Computed values

| crystal | case | theory | remark | result |
|---|---|---|---|---|
| the second transition state in the aqueous oxidation of the Si-Si bond of Si(OH)F-Si on an edge of a ten-atom cage cut from silicon and capped with H, as on a (100) face (a cluster model of silicon) by peracetic acid with HF | 3 further explicit waters, etchant at 1 mol/L, its parts already together, multistep oxidation; at this point: H transfer | ωB97M-V/SMD//B3LYP-D4 | - | Si-Si Wiberg bond order (bond to the leaving group) 0.88; IAO charge on the central Si atom 1.16 e; intrinsic atomic orbital (IAO) charge of the departing silicon -0.01 e |
| regular Si-Si bond plus Cl near the nitrided-SiO2-on-Si(001) interface | in the silicon, 1.2 Å away from interface 1 | HISS | one site in one model; the same calculation in HSE06 missed its lab check | thermodynamic charge-state transition energy (+1/-1) from the top of the silicon valence band 0.74 eV |